formula, case, method, remark, ionization potential [eV]
AgP2BiSe6, nanosheet, GGA-PBEsol, doubtful, 5.7
anhydrous magnesium chloride, "nanosheet, biaxial in-plane strain ε = +0.5%", r2SCAN meta-GGA, -, 8.7
InGa2TeSe2, sheet, DFT-LDA, doubtful, 5.3
CrOCl, "sheet, +1% uniaxial strain in its plane, at right angles to a shortest lattice vector, other dimensions held", r2SCAN meta-GGA, -, 6.6
GaB3N2P2, "nanosheet, +2% in-plane uniaxial strain perpendicular to the shortest lattice vector", r2SCAN meta-GGA, doubtful, 5.3
indium(II) selenide, nanosheet, revTPSS, -, 6.1
Sn4Se3Te, "nanosheet, biaxial in-plane strain ε = +2.25%", DFT-LDA, -, 4.9
Ge2SeTe, "nanosheet, biaxial in-plane strain ε = -0.75%", vdW-DF-cx, doubtful, 4.3
zinc(II) chloride, "nanosheet, biaxial in-plane strain ε = +0.75%", DFT-LDA, -, 7.9
Ga4TeSeS2, "nanosheet, uniaxially strained by -1.5% along a shortest lattice vector", GGA-PBEsol, doubtful, 5.4
Zr4Se3Te5, nanosheet, r2SCAN meta-GGA, -, 5.0
AsSbSeTe2, nanosheet, GGA-PBEsol, doubtful, 5.4
Mo2S2SeTe, nanosheet, r2SCAN meta-GGA, doubtful, 5.9
bismuthyl iodide, "nanosheet, biaxial in-plane strain ε = +0.75%", DFT-LDA, -, 6.5
Ge2Bi2Se5, sheet, TPSS, -, 5.6
CdSn5O6, nanosheet, DFT-LDA, doubtful, 5.1